Simulation summary

Calculations on TaRhSr2O6 (space group P21/c) with r²SCAN+rVV10 yield a density of 7.43 g/cm³, an energy above competing phases of -36 meV/atom and a cohesive energy of 6.32 eV/atom.
With PBE, we obtain for Be3Pt3Ni2 (space group P4/mmm) a density of 13.36 g/cm³, an energy above competing phases of 104 meV/atom, a cohesive energy of 5.11 eV/atom and a states at Fermi level of 0.44 per eV per atom.
With rev-vdW-DF2, we obtain for ZrScBBr2 (space group R3m) a density of 4.83 g/cm³.
With r2SCAN, we obtain for In3AuPt2Mg3 (space group P-62m) a density of 9.66 g/cm³, a cohesive energy of 3.56 eV/atom and a states at Fermi level of 0.288 per eV per atom.
With r2SCAN, we obtain for Ba(OH)Br (space group Pnma) a density of 4.43 g/cm³, an energy above competing phases of -47 meV/atom and a cohesive energy of 4.35 eV/atom.
Calculations on Nb8AsSe (space group Amm2) with r2SCAN yield a density of 8.34 g/cm³, an energy above competing phases of 110 meV/atom, a cohesive energy of 5.97 eV/atom and a states at Fermi level of 0.47 per eV per atom.
With r2SCAN, we obtain for Ga4CuCo2 (space group R-3m) a density of 8.34 g/cm³, a cohesive energy of 3.65 eV/atom and a states at Fermi level of 0.43 per eV per atom.
With r2SCAN, we obtain for inverse spinel TiMg2O4 (space group Imma) a density of 3.56 g/cm³, an energy above competing phases of 26 meV/atom and a cohesive energy of 5.92 eV/atom. When TiMg2O4 (Fd-3m) is measured, the density is 3.52 g/cm³ (293 K).
With r2SCAN, we obtain for La2RuRhGe2 (space group P-4m2) a density of 7.87 g/cm³, an energy above competing phases of 14 meV/atom, a cohesive energy of 5.42 eV/atom and a states at Fermi level of 0.53 per eV per atom.
With r2SCAN, we obtain for NbPSe (space group Immm) a density of 6.38 g/cm³, an energy above competing phases of 57 meV/atom, a cohesive energy of 4.95 eV/atom and a states at Fermi level of 0.35 per eV per atom.
Calculations on BaLaSi (space group P4/nmm) with PBE yield a density of 4.91 g/cm³, a cohesive energy of 3.94 eV/atom and a states at Fermi level of 1.32 per eV per atom.
With r2SCAN, we obtain for bcc Fe (space group Im-3m) a density of 7.88 g/cm³, an energy above competing phases of 0 meV/atom, a cohesive energy of 4.66 eV/atom and a states at Fermi level of 0.73 per eV per atom. As measured, it has a density of 7.874 g/cm³ (alpha) and a cohesive energy of 4.29 eV per atom (0 K).
With r2SCAN, we obtain for Heusler FeCo2Ge (space group Fm-3m) a density of 8.83 g/cm³, an energy above competing phases of -23 meV/atom, a cohesive energy of 4.69 eV/atom and a states at Fermi level of 0.15 per eV per atom.
With BEEF-vdW, we obtain for Ba2PO4I (space group P21/c) a density of 4.32 g/cm³.
With r2SCAN, we obtain for UBiO (space group P4/nmm) a density of 11.93 g/cm³, an energy above competing phases of 92 meV/atom, a cohesive energy of 5.46 eV/atom and a states at Fermi level of 0.64 per eV per atom.
With r2SCAN, we obtain for cubic perovskite MgKF3 a density of 3.17 g/cm³, an energy above competing phases of -24 meV/atom and a cohesive energy of 4.62 eV/atom. As measured, MgKF3 (Pm-3m) has a density of 3.15 g/cm³ (perovskite).
Calculations on α-LaB3O6 with r2SCAN yield a density of 4.20 g/cm³, an energy above competing phases of 6 meV/atom and a cohesive energy of 6.93 eV/atom. In the lab, it shows a density of 4.18 g/cm³ (monoclinic, single crystal).
Calculations on CsNa5O3 (space group Cmc21) with r2SCAN yield a density of 3.41 g/cm³ and a cohesive energy of 2.86 eV/atom.
Calculations on Zr3PtPb4O12 (space group R3c) with r2SCAN yield a density of 8.88 g/cm³, an energy above competing phases of 52 meV/atom and a cohesive energy of 5.64 eV/atom.
With PBEsol, we obtain for Pb2AuCuSm2 (space group P3m1) a density of 11.41 g/cm³ and a states at Fermi level of 0.15 per eV per atom.
With r2SCAN, we obtain for ZrMgAs2 (space group I41/amd) a density of 5.29 g/cm³, an energy above competing phases of 51 meV/atom, a cohesive energy of 4.25 eV/atom and a states at Fermi level of 0.09 per eV per atom.
With r²SCAN+rVV10, we obtain for LaCoSb2 (space group P4/nmm) a density of 7.53 g/cm³.
With r2SCAN, we obtain for HgPb3F8 (space group Pm-3m) a density of 8.20 g/cm³, an energy above competing phases of 2 meV/atom and a cohesive energy of 3.65 eV/atom.
With r2SCAN, we obtain for ThPoO4 (space group P4/mmm) a density of 9.91 g/cm³, an energy above competing phases of 64 meV/atom and a cohesive energy of 5.80 eV/atom.